tetragonal Nb5MnRh4 (P4/mmm, no. 123) | PET-OMat-S (machine-learned potential) (remark: doubtful: the cell is unstable against strain in DFT) | elastic constant C44: 45.28 GPa | polycrystalline Poisson's ratio ν (Hill average): 0.388 | polycrystalline longitudinal sound velocity: 5.313 km s⁻¹ | v_t (polycrystal): 2.276 km s⁻¹ | elastic Debye temperature θ_D: 305.4 K
orthorhombic Mo3VS8 (Cmcm, no. 63) | MS-PBEl | DOS within ~0.4 eV of E_F: 0.318 states/eV per atom
L12 Fe3Pt (Pm-3m), +1% biaxial strain in the (111) plane | OFR2 | DOS within ~0.2 eV of E_F: 1.002 states/eV per atom | mean Fermi velocity ⟨v_F⟩: 3.128 10⁵ m/s | spin polarization P close to the Fermi level: -65.85 % | maximum spin magnetic moment on a single atom: 2.788 Bohr magnetons | E_strained − E_unstrained: -0.204 meV per atom | mean in-plane stress (negative in compression): 0.559 GPa [measured: unstrained Fe3Pt (Cu3Au type, Pm-3m): ordered moment = 2.7 μB (for Fe, 4.2 K, atomically ordered)]
tetragonal Ca2Lu2O5 (P4/mmm, no. 123) | DFT (r2SCAN) (remark: doubtful: the cell is unstable against strain in DFT) | elastic constant C11: 155.9 GPa | elastic constant C12: 164.6 GPa | elastic constant C13: 70.34 GPa | elastic constant C33: 146.8 GPa | elastic constant C44: 21.11 GPa
trigonal RbCrS2O8 (P-3, no. 147) | CHGNet 0.3.0 (machine-learned potential) | elastic constant C44: 19.14 GPa | polycrystalline Poisson's ratio ν (Hill average): 0.188 | polycrystalline longitudinal sound velocity: 3.911 km s⁻¹ | v_t (polycrystal): 2.424 km s⁻¹ | elastic Debye temperature θ_D: 324.1 K
orthorhombic ZrTaNb6 (Amm2, no. 38), +2.4% shear strain between [001] and [010] | r2SCAN+SOC | theoretical band gap: 0.00 eV
tetragonal Rb2TiWN4 (I-4, no. 82), +2% biaxial strain in the (001) plane | DFT (r2SCAN) | hole effective mass m_h* harmonically averaged over directions: 0.720 mₑ | E_strained − E_unstrained: 4.329 meV per atom | mean in-plane stress (negative in compression): 1.815 GPa
hexagonal MoPt3 (P6_3/mmc, no. 194) | MEAM (force field) | elastic Debye temperature θ_D: 265.8 K
orthorhombic C8H6I2N2 (Pca2_1, no. 29) | DD-r2SCANH | theoretical E_g (direct): 4.485 eV
brookite TiO2, +2.25% shear strain between [001] and [010] | DFT (PBEsol) | E_strained − E_unstrained: 1.449 meV per atom | τ_shear: 1.939 GPa
trigonal LaScWO6 (P312, no. 149) | DFT (PBEsol) (remark: doubtful) | electron effective mass m*: 3.07 mₑ
monoclinic ScAg5 (C2/m, no. 12) | TM | theoretical band gap: 0.00 eV
orthorhombic Y4SiGeTe2 (Imma, no. 74), Imma order with 62% unlike pairs | DFT (PBEsol) | theoretical band gap: 0.00 eV
rhombohedral Zr6CBi (R-3, no. 148) | hybrid DFT (HSE06) | E_form: -0.42 eV/atom
tetragonal MoRh (P4/mmm, no. 123) | hybrid DFT (HSE06) | theoretical band gap: 0.00 eV [measured: MoRh (phase not stated): band gap = 0 eV (a metal, no gap)]
LaErLi2Si2 (P-3m1) | DFT (PBEsol) | volume per atom: 20.7 Å3/atom
C16H6S6 (C2/c) | rVV10 | hole effective mass m_h* harmonically averaged over directions: 1.264 mₑ
tetragonal LaCoPbN (P4/nmm, no. 129) | N12 | E_form: -0.25 eV/atom
spinel TiS2, -2.4% uniaxial strain along [001] | ωB97X | theoretical E_g (direct): 4.183 eV
rhombohedral Lu6MoO12 | DFT-LDA (remark: doubtful) | electron effective mass m*: 2.37 mₑ
rhombohedral Li2ReS3 (R-3c, no. 167) | N12 | E_form: -0.60 eV/atom
orthorhombic Co5Ni3Mn2 (Amm2, no. 38) | SevenNet-l3i5 (machine-learned potential) | volume per atom: 10.7 Å3/atom
trigonal ZrP2O6H2 (P-3m1, no. 164), +0.8% biaxial strain in the (0001) plane | HLE17 (remark: doubtful) | hole effective mass m_h* harmonically averaged over directions: 2.429 mₑ
Ti3ZrO (Pm-3m) | r2SCAN+rVV10 | DOS within ~0.2 eV of E_F: 0.699 states/eV per atom